DFT results

When Ni₄Pt₇ (#2) is calculated with vdW-DF-cx, the net spin moment is 0.4 Bohr magnetons per atom.
We ran HSE12s on Gd2Zn2In (P4/mbm) (on the lattice of Gd2Cu2In) and found that its net spin moment is 3.1 Bohr magnetons per atom.
We ran DFT-PBEsol on Fe₃Pt₂Co₃ (#166) and found that its net spin moment is 1.8 Bohr magnetons per atom.
We ran MGGAC on W6CoMn2Ni3 (P4mm) and found that its net spin moment is 0.5 Bohr magnetons per atom.
When Ru₂Sr₃O₇ (#139) (+2% (110) biaxial strain) is calculated with DFT-r2SCAN, the net spin moment is 0.3 Bohr magnetons per atom.
We ran DFT-PBEsol on Sn₂Fe₂Ag₄Se₇S (#6) (P = 4 GPa) and found that its net spin moment is 0.0 Bohr magnetons per atom.
When CoCuLuBaO₅ (#99) is calculated with DFT-r2SCAN, the net spin moment is 0.4 Bohr magnetons per atom.
When CuNiCo₂ (#11) (uniaxially strained by +3% along [100], zero transverse strain) is calculated with DFT-r2SCAN, the net spin moment is 1.1 Bohr magnetons per atom.
When RuLaBa₂O₆ (#148) (+1% [0001] uniaxial strain) is calculated with DFT-HSE06, the net spin moment is 0.3 Bohr magnetons per atom.
When Al₂CoNi₂FeMn₂ (#115) (keeping the Mn₂FeIr₂CoAl₂ lattice) is calculated with DFT-PBEsol, the net spin moment is 1.1 Bohr magnetons per atom.
When WMnPb₂O₆ (#225) is calculated with DFT-HSE06, the net spin moment is 0.5 Bohr magnetons per atom.
When Tl2FeF5 (P4/mmm) is calculated with DFT-PBEsol, the net spin moment is 0.0 Bohr magnetons per atom.
We ran DFT-HSE06 on wolframite-type FeVO4 (P2/c) and found that its net spin moment is 0.8 Bohr magnetons per atom.
When Al₃Ir₂Mn (#123) is calculated with PBEsol+SOC, the net spin moment is 0.3 Bohr magnetons per atom.
We ran DFT-r2SCAN on AuCuPt₂Mn₄ (#21) and found that its net spin moment is 0.0 Bohr magnetons per atom.
When MnAl2TiO6 (R3) (+1% biaxial strain in the (0001) plane) is calculated with HLE17 (remark: not the ground state), the net spin moment is 0.5 Bohr magnetons per atom.
We ran DFT-HSE06 on FeBaO₂H (#123) (parallel spin configuration) and found that its net spin moment is 1.0 Bohr magnetons per atom.
When ZnFe2CrO6 (R3) is calculated with vdW-DF-cx, the net spin moment is 0.4 Bohr magnetons per atom.
When D019 InNi₃ (-0.8% [0001] uniaxial strain) is calculated with DFT-HSE06, the net spin moment is 0.4 Bohr magnetons per atom.
We ran DFT-r2SCAN on Ni₃Cr (#47) (remark: doubtful: it relaxed to a cell whose proportions differ from the given one's by over 8%) and found that its net spin moment is 0.6 Bohr magnetons per atom.
When VHf₂Se₄Te₂ (#12) is calculated with rev-vdW-DF2, the net spin moment is 0.2 Bohr magnetons per atom.
When NbMn₂MgO₆ (#1) is calculated with vdW-DF-cx, the net spin moment is 0.1 Bohr magnetons per atom.
We ran HSEsol on NiO (Fm-3m) (spins ferromagnetic) and found that its net spin moment is 1.0 Bohr magnetons per atom.
When CoNiGe (#107) is calculated with DFT-r2SCAN, the net spin moment is 0.5 Bohr magnetons per atom.